Q: What does DFT-PBEsol give for Ti2NiPd5 [I4/mmm, no. 139]?
A: The V/N is 14.0 Å³/atom.

Task: estimate the HSE06+D3(BJ) result for In2Ga2Se3Te [Cm, no. 8] (biaxially strained by -1% in the (100) plane).
Answer: softest optical mode frequency at q = 0 (negative if unstable) 45.07 cm^-1